DFT results

crystal, space group, method, mean atomic volume [Å^3/atom]
Sc2ZrN3, I4/mmm, r2SCAN, 11.6